SrPdF4 (strontium palladium fluoride) (No. 140) by r²SCAN -> effective mass of holes in the a–b plane 13 m_0, hole effective mass along c 15 m_0